Computed values

Task: estimate the DFT-LDA result for C2H6Mg in P21/c.
Answer: calculated smallest direct gap 3.598 eV

Q: What does r2SCAN0 give for ordered Sc0.25Ga0.75N in P-43m (on the lattice of ScAl3N4)?
A: The calculated smallest direct gap is 5.211 eV.